Calculated properties

Crystal	Symmetry	Case	Method	Remark	Result
ordered Rb0.8K0.2H	R-3m	neutral K interstitial, supercell size: 40 atoms, reference: pure elements	SevenNet-0 (machine-learned potential)	-	E_form 0.96 eV
RhPdZnGa	P4mm	(110) surface, 12.9 Å film	HSE12	-	density of states within about 0.2 eV of the Fermi energy 0.216 states/eV per atom
Ru2CoNi	R-3m	(11-20)-oriented surface, thickness t = 7.8 Å	DFT (PBEsol)	-	average nearest-neighbor distance 2.450 angstrom; separation of the film's two opposite outermost atomic planes 6.219 angstrom; min. internuclear distance 2.399 angstrom
titanite-type CaGe2O5	C2/c	P substituting for O (site 1 of 3), 1 in 20	r2SCAN+rVV10	-	cell spin magnetic moment 1 Bohr magnetons; largest single-site spin moment (m_max) 0.456 Bohr magnetons
IrCo2Ag	R-3m	(11-20) surface, 4.0 Å film	DFT (PBEsol)	-	density of states within about 0.2 eV of the Fermi energy 1.065 states/eV per atom; near-E_F spin polarization -37.54 %; largest single-site spin moment (m_max) 1.911 Bohr magnetons
Ba3CaRu2O9	P63/mmc	neutral O vacancy (next to 2 Ru), supercell size: 30 atoms, reference: pure elements	r2SCAN meta-GGA	not the ground state; doubtful: the cells may be in different spin or electronic states, so their differences needn't come from the stated change	E_form 3.33 eV
FrAt	Pm-3m	neutral Fr interstitial, 32-atom cell	RS-DDH	doubtful	cell spin magnetic moment 1 Bohr magnetons
Sc3TaNb2C6	C2/m	(010)-oriented surface, thickness t = 14.3 Å	rev-vdW-DF2	-	WF 3.99 eV